Calculated properties

We ran HSE06 on r²SCAN geometries on an O atom (bonded to 1 In and 2 Ga; 3.61 Å from the defect) at interstitial H (charge +1; as a hydroxyl; nearest metals Zn at 2.4 Å, Ga at 2.5 Å, Ga at 2.5 Å, In at 2.6 Å and In at 3.0 Å) in amorphous InGaZnO4 of low density (5.53 g/cm³) (remark: such values missed their lab check; a learned potential made the glass) and found that its quadrupole coupling C_Q of ¹⁷O is 6.13 MHz.